Calculated properties

## YBiSe2 in R-3m
r2SCAN+rVV10 results
formation energy: -1.29 eV per atom

## BONH₂ in #19
r²SCAN results
formation energy: -1.24 eV per atom

## BaMg₂Zn₄ in #139
r²SCAN results
formation energy: -0.16 eV per atom

## Cu2ZrTe2Se in C2/m
r²SCAN results
formation energy: -0.72 eV per atom